Computed values

Compound	Space group	System	lab value	Method	Remark	Result
ordered Mg0.75Cd0.25Te	P-43m	Cr_i defect, atomically ordered alloy	-	HSE06 hybrid DFT	a lower state may be missing; this method missed its lab check on levels	zero phonon line (electron capture at charge +2) 2.40 eV; relaxation energy (electron capture at charge +2) 0.29 eV; mean phonon energy (electron capture at charge +2) 21 meV; lower bound on the Huang Rhys factor (electron capture at charge +2) 13.8; classical barrier to nonradiative capture (electron capture at charge +2) 3.88 eV; emission peak if radiative (electron capture at charge +2) 2.11 eV
vapor-phase conversion of Rh(CH2CHCH2)(CO)2 into RhH(CH2CHCH2)(SiCl3)(CO)2 via SiHCl3 oxidative addition	-	-	-	ωB97X-D3(BJ)	a species has a lower, rearranged form	Hirshfeld charge on the Rh in the product 0.23 e
single Al adatom on α-cristobalite SiO2(101) with 2.4 OSiMe3 and 2.4 OH per nm²	-	before reaction with the surface	-	HSE06+D3(BJ)//r2SCAN+rVV10	the same calculation in r2SCAN+rVV10 missed its lab check; may include a change of the surface itself; an atom lies within the surface	binding energy against the free atom (positive if bound) 0.97 eV
intermediate in the aqueous cleavage of the Si-O bond of Si(OH)3-OH by acid hydrolysis with H3O⁺	-	2 further explicit waters, etchant at 1 mol/L, associative path; at this point: adduct	-	B3LYP-D4/C-PCM	-	Si-O distance (bond to the leaving group) 1.882 Å
clean Rh(111) surface	-	band of the W-Cl stretch of Cl bonded to Rh and W (mixed with the Rh-Cl stretch of Cl bonded to Rh and W; one mode per cell) at the reacting site after the step WCl5 → WCl4* + Cl*, cell area 1.0 nm²	-	r2SCAN+rVV10	not checked against measurements; the product may have lower forms	infrared intensity (per cell, field normal to the surface) 0.9 km/mol
step Al(CH3)3I* → Al(CH3)2I* + CH3* on the (001) surface of η2-CuAl (b < c < a) with Al/Cu termination	-	-	-	harmonic transition-state theory on rev-vdW-DF2	this method missed its lab check on barriers	log10 of the forward rate constant in s⁻¹ (200 °C) 9.6; log10 of the forward rate constant in s⁻¹ (300 °C) 10.2; log10 of the forward rate constant in s⁻¹ (400 °C) 10.7; log10 of the backward rate constant in s⁻¹ (300 °C, per site at unit coverages) 3.5
4H-silicon carbide	-	(Si_C–Ti_Si) defect complex, 4H polytype, charge +3, spin 1/2, on the quasi-cubic site of C and the quasi-cubic site of Si, about Cs symmetry, nucleus: Ti with 2 Si at 2.25 to 2.29 Å and 4 C at 2.33 to 2.63 Å, part of the defect and with the most spin	-	HSE06 hybrid DFT	transition-metal guests' couplings missed their lab check; the ground state is unsure; the orbital term is left out, and may be large	axial ⁴⁷Ti hyperfine coupling b (A∥ = a + 2b) 8.46 MHz
dissociation of adsorbed CH3CH2CH2C into CH3CH2CHC* and H* on Al-terminated Ni2Al3(10-11)	-	-	-	RPBE//rev-vdW-DF2	not checked against measurements	reaction energy (each species adsorbed separately) 0.36 eV
gaseous InC6H13O3 in the saturated vapor over solid In2(C4H7O3)2(Me)4 (C4H7O3 has SMILES COC(=O)C(C)[O-])	-	molecular crystal, space group P1, 1 formula unit per primitive cell	-	r2SCAN-D4//rev-vdW-DF2	the same calculation in rev-vdW-DF2 missed its lab check on differences between like compounds; melting and decomposition are ignored; this method overstates metal-organics' vapor pressures, on average over tenfold; a very soft mode may overstate the entropy and pressure	mole fraction (at the temperature where the vapor pressure is 1 Torr) 5e-07
PbF2 (β polymorph), (111) surface	-	reaction Pb* + 2 F* + 2 Ga(NMe2)3(g) → Pb vacancy + Pb(NMe2)2(g) + 2 GaF(NMe2)2(g) at a top Pb atom (originally bonded to 7 F), 1.35 nm² surface cell	-	HSE06-D3(BJ)//r2SCAN+rVV10	r2SCAN+rVV10 missed its lab check on which materials etch; may include a rearrangement of the surface; the vacancy's form may be peculiar to r2SCAN+rVV10	overall reaction energy per atom removed 3.47 eV
Al(CH3CH(CH2)CH3)2I adsorbed on Al/Cu-terminated θ-CuAl2(101)	-	-	-	optB88-vdW//rev-vdW-DF2	the same calculation in rev-vdW-DF2 missed its lab check on binding energies; some starts fell apart, so it may be short-lived	harmonic free energy of adsorption at 10 Pa (200 °C) -0.16 eV; harmonic free energy of adsorption at 10 Pa (300 °C) 0.12 eV; harmonic free energy of adsorption at 10 Pa (400 °C) 0.41 eV
amorphous phase of In-Ga-Zn-O with 3:2:1 cation stoichiometry	-	In atom (bonded to 5 O; 3.82 Å from the defect) at an O vacancy holding one H (charge +1; as H on metal; the missing O was bonded to 2 In and 1 Ga; nearest metals Ga at 1.8 Å, In at 2.2 Å, In at 2.3 Å, In at 3.6 Å and Ga at 3.7 Å)	-	LAK on r2SCAN geometries	such values missed their lab check, which had only other elements; a learned potential made the glass	quadrupole coupling C_Q of ¹¹⁵In 253 MHz
the aqueous cleavage of the Si-H bond of Si(SiH3)(OH)2-H (a cluster model of silicon) by HF2⁻ with NH4⁺	-	3 further explicit waters, etchant at 1 mol/L, its parts already together, associative path	-	DLPNO-CCSD(T)/CBS//B3LYP-D4 plus ωB97M-V/SMD solvation	this method missed its lab check; the change with temperature is unreliable	log10 of the Eyring rate per bond in s⁻¹ (80 °C, 1 mol/L of preassociated etchant) 0.3
gaseous Fe(OH)	-	name: hydroxoiron	-	binary-encounter-Bethe (BEB) theory on G0W0 levels//ωB97X-D3(BJ)	not checked against measurements; a ground state's spin is unsure	total electron-impact ionization cross section at 8 eV 0.0632 Å²; total electron-impact ionization cross section at 10 eV 0.403 Å²; total electron-impact ionization cross section at 12 eV 0.827 Å²; total electron-impact ionization cross section at 15 eV 1.65 Å²; total electron-impact ionization cross section at 20 eV 2.90 Å²; total electron-impact ionization cross section at 30 eV 4.49 Å²
reaction Ru(Me-amd)2(CO)2(g) + 1/2 O2(g) → Ru(s) + 2 CH3NC(CH3)NCH2(g) + 2 CO(g) + H2O(g)	-	Me-amd: N,N'-dimethylacetamidinate	-	rev-vdW-DF2	this method missed its lab check, putting depositions too far uphill	electronic reaction energy 2.21 eV; reaction free energy with each gas at 1 bar (200 °C) -0.62 eV; reaction free energy with each gas at 1 bar (300 °C) -1.15 eV; reaction free energy with each gas at 1 bar (400 °C) -1.67 eV
C on O's site near the interface of amorphous SiO2 on amorphous InGaZnO4 (model 2)	-	a-InGaZnO4 side of interface 2, d = 3.4 Å	-	HISS	one site in one model; one charge is only metastable; the glass itself may hold the carrier; includes a wider rearrangement of the stack; the same calculation in HSE06 missed its lab check	transition level above valence band of amorphous InGaZnO4 (+2/+1) 3.76 eV
adsorbed Cl atom on free-standing monolayer 2H-WS2 under 2% biaxial compressive strain	-	-	-	dielectric-dependent range-separated hybrid r2SCAN	such values missed their lab check	transition level above valence band (+1/0) 0.37 eV; transition level below conduction band (+1/0) 2.75 eV; transition level relative to the vacuum level (+1/0) -5.99 eV; transition level above valence band (0/-1) 1.55 eV; transition level below conduction band (0/-1) 1.57 eV; transition level relative to the vacuum level (0/-1) -4.81 eV
a-Ga-Zn-O (cation ratio Ga:Zn = 1:2)	-	O atom (bonded to 2 Ga and 1 Zn; 2.85 Å from the defect) at an O vacancy (charge 0; the missing O was bonded to 3 Ga; nearest metals Ga at 1.4 Å, Ga at 1.7 Å, Ga at 2.4 Å, Zn at 3.4 Å and Zn at 3.7 Å)	-	HSE06 on r2SCAN geometries	such values missed their lab check; a learned potential made the glass; includes a lasting rearrangement of the glass	quadrupole coupling C_Q of ¹⁷O 5.58 MHz
clean Mo(110) surface	-	band of the Si-H stretch of SiH bonded to four Mo (one mode per cell) at the reacting site after the step SiH2* → SiH* + H* (earlier: SiH4 dissociates at its bond to H, then the fragment gives H to the face), cell area 1.1 nm²	-	DFT (PBEsol)	the product may have lower forms	mean length of the stretching bonds 1.506 Å
Zr–O bond cleavage in Zr(OH)3-OZr(OH)3 (a cluster model of ZrO2) by HF in aqueous solution	-	microsolvated by 6 extra waters, 1 mol/L etchant, metal binds the entering ligand first	-	PBE0-D3(BJ)/SMD//B3LYP-D4	this method missed its lab check; the vibrations don't confirm a saddle; includes the metal's uptake of water; the metal may hold too few waters; forms with a further bridge, which can be much lower, were left out	Gibbs energy of the fourth transition state relative to the separated reactants (Zr-O breaks, 25 °C) -66.5 kJ/mol
a Si vacancy near the interface of SiO2 on Si0.75Ge0.25(001) strained to Si	-	3.5 Å into the Si0.75Ge0.25 from interface 1	-	HISS	one site in one model; a metastable level in HSE06; the defect moves or rebonds away from this site; a nearby site is lower; a lower state of another sort isn't counted; the same calculation in HSE06 missed its lab check	transition level above valence band of Si0.75Ge0.25 (+2/+1) 0.07 eV
an extra Co atom in amorphous As2Se3	-	charge +1, mean over cells	-	r2SCAN meta-GGA	this method missed its lab check; a learned potential made the glass; the guest binds to a flaw of the glass in some cells; a lower path may be missing	barrier to migrate 10 Å from its lowest site 1.21 eV
Si	Fd-3m	interstitial Hf at the 90° Shockley partial, Burgers vector 1/6⟨112⟩, line along ⟨110⟩, glide plane (111), core structure: glide set, with the double-period reconstruction, one defect per 15.4 Å of line	-	dielectric-dependent r2SCAN hybrid on r2SCAN geometries	the same calculation in r2SCAN missed its lab check	binding energy to the dislocation (positive if they attract, charge +1) 0.93 eV
Sb on an interfacial Si site (coincidence interface, Si-terminated CoSi2(111) / Ti(0001))	-	in place of silicon at 0.9 Å from the interface, solute coverage of one atom per 0.86 nm², 7 surface cells matched to 12, twisted by 10.9°, titanium under -2.2% and -2.2% strain	-	r2SCAN meta-GGA	not checked against measurements; an idealized interface, with no sites tried inside the Ti; the partner has distorted; the host has moments that may be an artifact; the interface was relaxed in a higher electronic state	segregation energy from a substitutional site in bulk CoSi2 (negative if bound) -0.44 eV
a-In-Ga-O (cation ratio In:Ga = 1:2)	-	O atom (bonded to 1 In and 2 Ga; 3.18 Å from the defect) at an O vacancy (charge 0; the missing O was bonded to 2 In and 1 Ga; nearest metals Ga at 1.4 Å, In at 2.1 Å, In at 2.5 Å, Ga at 2.9 Å and Ga at 3.3 Å)	-	r2SCAN meta-GGA	not checked against measurements; a learned potential made the glass; with the core hole its sign may differ	initial-state O 1s binding-energy shift (relative to its element's mean in the defect-free film) -0.41 eV; initial-state O 1s binding-energy shift (relative to the same atom without the defect) -0.24 eV
TiN	Fm-3m	(221) surface, unreconstructed, vicinal to Ti-ended (111), second lowest-energy edge termination in PBEsol at midway chemical potentials, whose least coordinated atom is Ti with 2 neighbours, with 0.33 fewer N atoms per period than the crystal and its terraces would have	TiN (Fm-3m): work function 3.75 eV	DFT (PBEsol)	not checked against measurements	work function 3.99 eV
a free-standing (001) film of 6 cation layers cut from tetragonal (P42/nmc) HfO2	-	indexed on a 3.6 × 3.6 × 5.2 Å cell, with 1 × (O replaced by 2 Cl) on each face per 25 Å² cell	-	one-shot HSE06 on r2SCAN+rVV10 orbitals and geometries	not checked against measurements; it may have no barrier to the lower form; only metastable; the k-mesh can miss a band edge	electron affinity (from the bulk band edge, mean of both faces) 3.62 eV
iridium oxide (IrO2)	P42/mnm	He at a vacancy trap on the O sublattice	-	PBEsol on rescaled r2SCAN geometries	not checked against measurements	log10 of the vacancies per host atom needed to trap half of the He (100 °C) -2.6; log10 of the vacancies per host atom needed to trap half of the He (400 °C) -1.6; log10 of the vacancies per host atom needed to trap half of the He (800 °C) -1.2
adsorbate-free wurtzite ZnO(10-10)	-	ligand transfer O* + SOF2 → O-SOF* + F*, which hands F to a top Zn atom (originally bonded to 3 O), 1.34 nm² surface cell	-	RPBE//r2SCAN+rVV10	not checked against measurements	activation barrier (from the adsorbed state) 0.55 eV; transition-state energy (relative to the separated reactants) 0.41 eV; reverse barrier 1.65 eV
O-vacancy complex with 2 N in place of 2 neighboring O, near the interface between amorphous Al2O3 and the amorphous SiO2 beneath it	-	a-Al2O3 side of interface 1, d = 0.6 Å	-	HSE06 hybrid DFT	one site in one model; involves a charge at which two N have bonded as N2 or its anion; the defect moves or rebonds away from this site; this method missed its lab check	isotropic N-14 hyperfine coupling of the atom with the most spin (charge state +3) 44.6 MHz
diniobium nitride (Nb2N)	P-31m	vacancy-assisted Sn migration, substitutional on the Nb site, paired with V_Nb	-	PBEsol on r2SCAN geometries	not checked against measurements; the host rearranges differently round the pair and the lone vacancy	solute-vacancy binding energy (positive if they attract) 0.64 eV
indium gallium zinc oxide (ZnInGaO4)	R3m	Mn_Ga defect, ordered structure, neutral defect, 4 unpaired electrons, directionally averaged	-	r2SCAN + T-matrix and Boltzmann transport	this method missed its lab check; leaves out scattering by the defect's spin or reorientation; the real, disordered material conducts heat much less well	threshold defect concentration (lowering the lattice thermal conductivity at 300 K by 10%) 4.6e+20 cm⁻³